DFT results

We ran LAK on r2SCAN geometries on an In atom (bonded to 5 O at 2.09 to 2.32 Å) in amorphous In-Zn mixed oxide with a molar In-to-Zn ratio of 2:1 (quenched sample no. 3, free of defects) (remark: such values missed their lab check, which had only other elements; a learned potential made the glass) and found that its ¹¹⁵In NQCC (C_Q) is 427 MHz.
When an In atom (bonded to 6 O; 2.91 Å from the defect) at interstitial H (charge -1; as a hydroxyl; nearest metals Zn at 2.6 Å, In at 2.7 Å, Ga at 2.8 Å, In at 2.9 Å and In at 2.9 Å) in amorphous In-Ga-Zn oxide (In:Ga:Zn = 5:1:6) is calculated with HSE06 on r2SCAN geometries (remark: such values missed their lab check, which had only other elements; a learned potential made the glass; it may ionize in a larger cell; metals trap two of the electrons, and in HSE06 such forms are almost never as stable as charge +1), the ¹¹⁵In NQCC (C_Q) is 205 MHz.
When an In atom (bonded to 5 O at 2.07 to 2.19 Å) in amorphous In-Ga mixed oxide with a molar In-to-Ga ratio of 3:1 (quenched sample no. 7, free of defects) is calculated with LAK on r2SCAN geometries (remark: such values missed their lab check, which had only other elements; a learned potential made the glass), the ¹¹⁵In NQCC (C_Q) is 350 MHz.
When an In atom (bonded to 6 O at 2.13 to 2.32 Å) in amorphous In-Ga oxide (In:Ga = 2:1) (defect-free, quenched sample 6) is calculated with LAK on r2SCAN geometries (remark: such values missed their lab check, which had only other elements; a learned potential made the glass), the ¹¹⁵In NQCC (C_Q) is -167 MHz.
When an In atom (bonded to 6 O; 3.84 Å from the defect) at interstitial H (charge -1; as H on metal; nearest metals Zn at 1.6 Å, In at 2.2 Å, Zn at 2.4 Å, Zn at 3.1 Å and In at 3.3 Å) in amorphous In-Zn mixed oxide with a molar In-to-Zn ratio of 1:2 is calculated with HSE06 on r2SCAN geometries (remark: such values missed their lab check, which had only other elements; a learned potential made the glass; usually not the lowest form at this charge), the ¹¹⁵In NQCC (C_Q) is 106 MHz.
We ran LAK on r2SCAN geometries on an In atom (bonded to 6 O; 3.12 Å from the defect) at an O vacancy holding two H (charge 0; as two H on metals; the missing O was bonded to 1 In and 2 Ga; nearest metals Ga at 2.0 Å, Ga at 2.2 Å, In at 2.7 Å, In at 3.4 Å and In at 3.6 Å) in amorphous oxide with a metal composition of In:Ga:Zn = 3:1:1 (remark: such values missed their lab check, which had only other elements; a learned potential made the glass) and found that its ¹¹⁵In NQCC (C_Q) is 256 MHz.
We ran r2SCAN with semicore states on an In atom (bonded to 6 O at 2.10 to 2.61 Å) in amorphous oxide with a metal composition of In:Ga:Zn = 2:3:1 (quenched sample no. 7, free of defects) (remark: such values missed their lab check, which had only other elements; a learned potential made the glass) and found that its ¹¹⁵In NQCC (C_Q) is 183 MHz.
We ran r2SCAN meta-GGA on an In atom (bonded to 5 O; to 6 O without the defect; 2.32 Å from the defect) at an O vacancy (charge 0; the missing O was bonded to 1 In, 2 Ga and 1 Zn; nearest metals Ga at 1.5 Å, Zn at 1.8 Å, In at 2.3 Å, Ga at 2.8 Å and Zn at 3.1 Å) in amorphous oxide with a metal composition of In:Ga:Zn = 1:4:1 (remark: such values missed their lab check, which had only other elements; a learned potential made the glass) and found that its ¹¹⁵In NQCC (C_Q) is -212 MHz and its η (EFG) is 0.48.
When an In atom (bonded to 5 O; 3.57 Å from the defect) at an O vacancy (charge +2; the missing O was bonded to 4 Zn; nearest metals Zn at 1.9 Å, Zn at 2.2 Å, Zn at 2.4 Å, Zn at 2.7 Å and Zn at 2.9 Å) in amorphous oxide with a metal composition of In:Ga:Zn = 1:1:2 is calculated with HSE06 on r2SCAN geometries (remark: such values missed their lab check, which had only other elements; a learned potential made the glass), the ¹¹⁵In NQCC (C_Q) is -190 MHz.
We ran LAK on r2SCAN geometries on an In atom (with a share of the trapped electrons; neighbours O at 2.08, 2.18 and 2.22 Å; nearest metal Zn at 2.97 Å; 5.04 Å from the defect) at an O vacancy holding one H (charge -1; as H on metal; the missing O was bonded to 1 In and 2 Zn; nearest metals Zn at 1.7 Å, Zn at 1.9 Å, In at 2.1 Å, Zn at 3.3 Å and Zn at 3.5 Å) in amorphous In-Zn mixed oxide with a molar In-to-Zn ratio of 1:1 (remark: such values missed their lab check, which had only other elements; a learned potential made the glass; it may ionize in a larger cell; metals trap two of the electrons, and in HSE06 such forms are almost never as stable as charge +1; the sign means little, as η is near 1) and found that its ¹¹⁵In NQCC (C_Q) is 273 MHz and its η (EFG) is 0.97.
We ran HSE06 on r2SCAN geometries on an In atom (bonded to 5 O; 3.91 Å from the defect) at an O vacancy (charge 0; the missing O was bonded to 3 In and 1 Zn; nearest metals In at 1.9 Å, In at 2.2 Å, Zn at 2.5 Å, In at 2.6 Å and Ga at 3.2 Å) in amorphous oxide with a metal composition of In:Ga:Zn = 4:1:1 (remark: such values missed their lab check, which had only other elements; a learned potential made the glass) and found that its ¹¹⁵In NQCC (C_Q) is 178 MHz.
We ran LAK on r2SCAN geometries on an In atom (bonded to 5 O at 2.05 to 2.21 Å) in amorphous In-Zn oxide (In:Zn = 5:1) (defect-free, quenched sample 5) (remark: such values missed their lab check, which had only other elements; a learned potential made the glass) and found that its ¹¹⁵In NQCC (C_Q) is -69 MHz.
When an In atom (bonded to 5 O; 3.25 Å from the defect) at interstitial H (charge -1; as H on metal; nearest metals Ga at 1.7 Å, In at 1.9 Å, Ga at 3.1 Å, Ga at 3.2 Å and In at 3.2 Å) in amorphous In-Ga mixed oxide with a molar In-to-Ga ratio of 1:2 is calculated with r2SCAN meta-GGA (remark: such values missed their lab check, which had only other elements; a learned potential made the glass; usually not the lowest form at this charge; includes a lasting rearrangement of the glass), the ¹¹⁵In NQCC (C_Q) is -142 MHz and the η (EFG) is 0.73.
We ran LAK on r2SCAN geometries on an In atom (bonded to 6 O; 3.84 Å from the defect) at an O vacancy (charge 0; the missing O was bonded to 1 In and 2 Ga; nearest metals Ga at 1.5 Å, Ga at 1.7 Å, In at 2.2 Å, Ga at 3.5 Å and Ga at 3.6 Å) in amorphous In-Ga mixed oxide with a molar In-to-Ga ratio of 1:5 (remark: such values missed their lab check, which had only other elements; a learned potential made the glass; the sign means little, as η is near 1) and found that its ¹¹⁵In NQCC (C_Q) is -243 MHz.
We ran LAK on r2SCAN geometries on an In atom (bonded to 6 O at 2.06 to 2.64 Å) in amorphous-phase In$_{2}$O$_{3}$ (quenched sample no. 5, free of defects) (remark: such values missed their lab check, which had only other elements; a learned potential made the glass) and found that its ¹¹⁵In NQCC (C_Q) is -346 MHz.
We ran HSE06 on r2SCAN geometries on an In atom (bonded to 6 O; 2.21 Å from the defect) at an O vacancy with one H 4.0 Å away (charge +1; as H on metal; the missing O was bonded to 1 In and 2 Zn; the metals nearest to the vacant site are Zn at 1.8 Å, In at 2.2 Å, Zn at 2.3 Å, In at 2.8 Å and Ga at 3.1 Å) in melt-quenched amorphous InGaZnO$_{4}$ (quench rate 270 K/ps) (remark: such values missed their lab check, which had only other elements; a learned potential made the glass; includes a lasting rearrangement of the glass; the sign means little, as η is near 1) and found that its ¹¹⁵In NQCC (C_Q) is -222 MHz.
We ran r2SCAN meta-GGA on an In atom (bonded to 5 O and 1 H; to 6 O without the defect; 2.12 Å from the defect) at an O vacancy holding one H (charge -1; as H on metal; the missing O was bonded to 1 In and 3 Zn; nearest metals Zn at 2.0 Å, Zn at 2.2 Å, In at 2.2 Å, Zn at 2.4 Å and Zn at 3.2 Å) in amorphous oxide with a metal composition of In:Ga:Zn = 2:1:3 (remark: such values missed their lab check, which had only other elements; a learned potential made the glass; it may ionize in a larger cell; metals trap two of the electrons, and in HSE06 such forms are almost never as stable as charge +1) and found that its ¹¹⁵In NQCC (C_Q) is -175 MHz and its η (EFG) is 0.65.
When an In atom (bonded to 5 O; 3.70 Å from the defect) at an O vacancy holding one H (charge +1; as H on metal; the missing O was bonded to 3 In and 1 Ga; nearest metals Ga at 1.9 Å, In at 2.3 Å, In at 2.5 Å, In at 2.8 Å and In at 3.5 Å) in amorphous oxide with a metal composition of In:Ga:Zn = 10:1:1 is calculated with r2SCAN meta-GGA (remark: such values missed their lab check, which had only other elements; a learned potential made the glass), the ¹¹⁵In NQCC (C_Q) is 180 MHz and the η (EFG) is 0.33.
We ran LAK on r2SCAN geometries on an In atom (bonded to 5 O at 2.01 to 2.27 Å) in amorphous oxide with a metal composition of In:Ga:Zn = 1:2:1 (quenched sample no. 6, free of defects) (remark: such values missed their lab check, which had only other elements; a learned potential made the glass) and found that its ¹¹⁵In NQCC (C_Q) is -151 MHz.
We ran LAK on r2SCAN geometries on an In atom (bonded to 5 O; 3.36 Å from the defect) at an O vacancy with one H 2.5 Å away (charge -1; as H on metal; the missing O was bonded to 3 In and 1 Zn; the metals nearest to the vacant site are In at 1.6 Å, In at 1.8 Å, Zn at 2.7 Å, In at 2.7 Å and In at 3.3 Å) in amorphous oxide with a metal composition of In:Ga:Zn = 5:1:3 (remark: such values missed their lab check, which had only other elements; a learned potential made the glass; metals trap two of the electrons, and in HSE06 such forms are almost never as stable as charge +1) and found that its ¹¹⁵In NQCC (C_Q) is -181 MHz.
We ran r2SCAN meta-GGA on an In atom (bonded to 6 O; 3.86 Å from the defect) at an O vacancy holding one H (charge -1; as H on metal; the missing O was bonded to 1 In and 2 Zn; nearest metals Zn at 1.8 Å, Zn at 2.0 Å, In at 2.1 Å, In at 3.3 Å and Ga at 3.4 Å) in amorphous oxide with a metal composition of In:Ga:Zn = 3:1:2 (remark: such values missed their lab check, which had only other elements; a learned potential made the glass; it may ionize in a larger cell; metals trap two of the electrons, and in HSE06 such forms are almost never as stable as charge +1) and found that its ¹¹⁵In NQCC (C_Q) is -119 MHz and its η (EFG) is 0.30.
When an In atom (bonded to 6 O at 2.10 to 2.24 Å) in amorphous In-Ga-Zn oxide (In:Ga:Zn = 3:2:1) (defect-free, quenched sample 4) is calculated with LAK on r2SCAN geometries (remark: such values missed their lab check, which had only other elements; a learned potential made the glass), the ¹¹⁵In NQCC (C_Q) is 169 MHz.
When an In atom (bonded to 5 O; to 6 O without the defect; 3.61 Å from the defect) at an O vacancy with one H 3.5 Å away (charge -1; as H on metal; the missing O was bonded to 1 In and 3 Zn; the metals nearest to the vacant site are Zn at 1.5 Å, Zn at 2.0 Å, Zn at 2.1 Å, In at 2.1 Å and In at 3.5 Å) in amorphous In-Zn oxide (In:Zn = 1:3) is calculated with r2SCAN meta-GGA (remark: such values missed their lab check, which had only other elements; a learned potential made the glass; it may ionize in a larger cell; metals trap two of the electrons, and in HSE06 such forms are almost never as stable as charge +1), the ¹¹⁵In NQCC (C_Q) is 285 MHz and the η (EFG) is 0.41.
We ran LAK on r2SCAN geometries on an In atom (bonded to 5 O; 2.94 Å from the defect) at interstitial H (charge -1; as a hydroxyl; nearest metals Zn at 2.4 Å, Zn at 2.5 Å, Zn at 2.7 Å, Zn at 2.8 Å and Zn at 2.8 Å) in amorphous In-Zn mixed oxide with a molar In-to-Zn ratio of 1:5 (remark: such values missed their lab check, which had only other elements; a learned potential made the glass; it may ionize in a larger cell; metals trap two of the electrons, and in HSE06 such forms are almost never as stable as charge +1; the sign means little, as η is near 1) and found that its ¹¹⁵In NQCC (C_Q) is -233 MHz.
We ran LAK on r2SCAN geometries on an In atom (bonded to 5 O at 2.09 to 2.21 Å) in amorphous In-Ga oxide (In:Ga = 1:1) (defect-free, quenched sample 5) (remark: such values missed their lab check, which had only other elements; a learned potential made the glass) and found that its ¹¹⁵In NQCC (C_Q) is 83 MHz.